[GGA-PBEsol] Cd2ZnGe (space group F-43m) (remark: without LO-TO splitting): top zone-centre optical mode = 111 1/cm
[PET-MAD-S 1.6 (machine-learned potential)] rhombohedral barium titanate (space group R3m), uniaxial strain ε = +1.5% along [0001]: energy difference ΔE with respect to the unstrained lattice = 2.044 meV/atom, σ_uniaxial (tensile > 0) = 3.270 GPa
[r2SCAN+D3(BJ)] AlBNP (space group R3m), +4.5% shear strain between [1-100] and [0001]: energy difference ΔE with respect to the unstrained lattice = 6.453 meV/atom, τ = 3.990 GPa
[GGA-PBEsol] Ta2WN3 (space group P-62m): lowest zone-center optical phonon frequency (negative if imaginary) = 147.4 1/cm